Simulation summary

Ba2Si in Pnma
functional: r2SCAN
m*_DOS (electrons): 0.32 m₀
N_C (300 K): 4.6e+18 per cm³
energy separation to the next conduction band: 0.58 eV
valence-band hole effective mass: 0.46 m₀
valence-band density-of-states effective mass: 0.66 m₀
300 K effective density of valence-band states N_V: 1.3e+19 per cm³

VMg2O3 in P-3m1
functional: r2SCAN+U
m*_DOS (electrons): 0.39 m₀
N_C (300 K): 6.1e+18 per cm³
CB1–CB2 separation within the CBM spin channel: 0.99 eV
valence-band hole effective mass: 6.6 m₀
valence-band density-of-states effective mass: 11 m₀
300 K effective density of valence-band states N_V: 9.8e+20 per cm³

RhCdSr2O6 in P21/c
functional: r2SCAN
m*_DOS (electrons): 11 m₀
N_C (300 K): 9.8e+20 per cm³
CB1–CB2 separation within the CBM spin channel: 0.00 eV
valence-band hole effective mass: 8.2 m₀
valence-band density-of-states effective mass: 11 m₀
300 K effective density of valence-band states N_V: 9.5e+20 per cm³

Sm3CeLi4S8 in R-3m
functional: r2SCAN
m*_DOS (electrons): 0.68 m₀
N_C (300 K): 1.4e+19 per cm³
CB1–CB2 separation within the CBM spin channel: 0.00 eV
opposite-spin CB edge relative to the overall CB minimum: 0.04 eV
valence-band density-of-states effective mass: 18 m₀
300 K effective density of valence-band states N_V: 1.8e+21 per cm³

GdLiFr2I6 in Fm-3m
functional: r2SCAN+rVV10
m*_DOS (electrons): 26 m₀
N_C (300 K): 3.4e+21 per cm³
CB1–CB2 separation within the CBM spin channel: 0.04 eV
opposite-spin CB edge relative to the overall CB minimum: 0.70 eV
valence-band hole effective mass: 1.2 m₀
valence-band density-of-states effective mass: 4.6 m₀

Be3ZnO4 in I-42m
functional: r2SCAN
m*_DOS (electrons): 0.45 m₀
N_C (300 K): 7.6e+18 per cm³
energy separation to the next conduction band: 1.85 eV
valence-band hole effective mass: 1.7 m₀
valence-band density-of-states effective mass: 4.1 m₀
300 K effective density of valence-band states N_V: 2.1e+20 per cm³

Cs3Ba2NpO6 in C2/m
functional: r2SCAN
m*_DOS (electrons): 3.6 m₀
N_C (300 K): 1.7e+20 per cm³
CB1–CB2 separation within the CBM spin channel: 0.01 eV
opposite-spin CB edge relative to the overall CB minimum: 0.06 eV
valence-band hole effective mass: 24 m₀
valence-band density-of-states effective mass: 10 m₀

Sn2ZnF6 in P21/c
functional: r2SCAN
m*_DOS (electrons): 2.4 m₀
N_C (300 K): 9.4e+19 per cm³
energy separation to the next conduction band: 0.00 eV
valence-band hole effective mass: 2.4 m₀
valence-band density-of-states effective mass: 4.8 m₀
300 K effective density of valence-band states N_V: 2.6e+20 per cm³

C4H14Cl2N2OV in C2/c
functional: r2SCAN+rVV10
m*_DOS (electrons): 8.9 m₀
N_C (300 K): 6.6e+20 per cm³
CB1–CB2 separation within the CBM spin channel: 0.00 eV
opposite-spin CB edge relative to the overall CB minimum: 0.47 eV
valence-band hole effective mass: 11 m₀
valence-band density-of-states effective mass: 9.0 m₀

ZnKRbH4 in Cmcm
functional: r2SCAN
m*_DOS (electrons): 0.72 m₀
N_C (300 K): 1.5e+19 per cm³
energy separation to the next conduction band: 0.60 eV
valence-band hole effective mass: 1.1 m₀
valence-band density-of-states effective mass: 1.3 m₀
300 K effective density of valence-band states N_V: 3.7e+19 per cm³

NaTiCl2F2 in C2/c
functional: r2SCAN+U
m*_DOS (electrons): 18 m₀
N_C (300 K): 1.8e+21 per cm³
CB1–CB2 separation within the CBM spin channel: 0.00 eV
valence-band hole effective mass: 7.3 m₀
valence-band density-of-states effective mass: 10 m₀
300 K effective density of valence-band states N_V: 7.9e+20 per cm³

KTl3Mo2O8 in P-3m1
functional: r2SCAN
m*_DOS (electrons): 2.5 m₀
N_C (300 K): 9.9e+19 per cm³
energy separation to the next conduction band: 0.00 eV
valence-band hole effective mass: 1.0 m₀
valence-band density-of-states effective mass: 1.0 m₀
300 K effective density of valence-band states N_V: 2.7e+19 per cm³

FeTe2O5Br in P21/c
functional: r2SCAN+U+rVV10
m*_DOS (electrons): 13 m₀
N_C (300 K): 1.2e+21 per cm³
CB1–CB2 separation within the CBM spin channel: 0.00 eV
valence-band hole effective mass: 2.4 m₀
valence-band density-of-states effective mass: 5.2 m₀
300 K effective density of valence-band states N_V: 2.9e+20 per cm³

thortveitite-type Mn2As2O7
functional: r2SCAN+U
m*_DOS (electrons): 0.40 m₀
N_C (300 K): 6.4e+18 per cm³
CB1–CB2 separation within the CBM spin channel: 1.60 eV
valence-band hole effective mass: 5.2 m₀
valence-band density-of-states effective mass: 5.6 m₀
300 K effective density of valence-band states N_V: 3.3e+20 per cm³

Ni2CaO4 in C2/c
functional: r2SCAN+U
m*_DOS (electrons): 5.3 m₀
N_C (300 K): 3e+20 per cm³
CB1–CB2 separation within the CBM spin channel: 0.15 eV
valence-band hole effective mass: 2.7 m₀
valence-band density-of-states effective mass: 4.1 m₀
300 K effective density of valence-band states N_V: 2.1e+20 per cm³

sulvanite-type Cu3TaSe4 in P-43m
functional: r2SCAN
m*_DOS (electrons): 2.7 m₀
N_C (300 K): 1.1e+20 per cm³
energy separation to the next conduction band: 0.47 eV
valence-band hole effective mass: 0.83 m₀
valence-band density-of-states effective mass: 1.9 m₀
300 K effective density of valence-band states N_V: 6.4e+19 per cm³

CuCsS4 in P-1
functional: r2SCAN+rVV10
m*_DOS (electrons): 1.2 m₀
N_C (300 K): 3.4e+19 per cm³
energy separation to the next conduction band: 0.09 eV
valence-band hole effective mass: 2.5 m₀
valence-band density-of-states effective mass: 4.7 m₀
300 K effective density of valence-band states N_V: 2.5e+20 per cm³

C16H24N2NiO10S2 in P-1
functional: r2SCAN+rVV10
m*_DOS (electrons): 11 m₀
N_C (300 K): 9.1e+20 per cm³
CB1–CB2 separation within the CBM spin channel: 0.06 eV
opposite-spin CB edge relative to the overall CB minimum: 0.00 eV
valence-band hole effective mass: 5.5 m₀
valence-band density-of-states effective mass: 5.9 m₀

Cr2Tl2TeS6 in C2/m
functional: r2SCAN
m*_DOS (electrons): 0.86 m₀
N_C (300 K): 2e+19 per cm³
CB1–CB2 separation within the CBM spin channel: 0.09 eV
opposite-spin CB edge relative to the overall CB minimum: 0.23 eV
valence-band hole effective mass: 0.82 m₀
valence-band density-of-states effective mass: 1.0 m₀

Ba6Sb2AsN in P21/c
functional: r2SCAN+rVV10
m*_DOS (electrons): 0.73 m₀
N_C (300 K): 1.6e+19 per cm³
energy separation to the next conduction band: 0.21 eV
valence-band hole effective mass: 1.1 m₀
valence-band density-of-states effective mass: 1.9 m₀
300 K effective density of valence-band states N_V: 6.5e+19 per cm³

Na2Ca2NpO6 in C2/m
functional: r2SCAN
m*_DOS (electrons): 11 m₀
N_C (300 K): 8.6e+20 per cm³
CB1–CB2 separation within the CBM spin channel: 0.02 eV
opposite-spin CB edge relative to the overall CB minimum: 0.08 eV
valence-band density-of-states effective mass: 32 m₀
300 K effective density of valence-band states N_V: 4.6e+21 per cm³

TiLaRbSe4 in P21/m
functional: r2SCAN+rVV10
m*_DOS (electrons): 3.9 m₀
N_C (300 K): 1.9e+20 per cm³
energy separation to the next conduction band: 0.07 eV
valence-band hole effective mass: 1.0 m₀
valence-band density-of-states effective mass: 2.3 m₀
300 K effective density of valence-band states N_V: 8.5e+19 per cm³

C16H16BLiO20 in I-4
functional: r2SCAN+rVV10
m*_DOS (electrons): 22 m₀
N_C (300 K): 2.6e+21 per cm³
energy separation to the next conduction band: 0.00 eV
valence-band hole effective mass: 48 m₀
valence-band density-of-states effective mass: 19 m₀
300 K effective density of valence-band states N_V: 2.1e+21 per cm³

6H-CdI2 in P3m1
functional: r2SCAN+rVV10
m*_DOS (electrons): 1.3 m₀
N_C (300 K): 3.7e+19 per cm³
energy separation to the next conduction band: 0.06 eV
valence-band hole effective mass: 1.4 m₀
valence-band density-of-states effective mass: 5.2 m₀
300 K effective density of valence-band states N_V: 3e+20 per cm³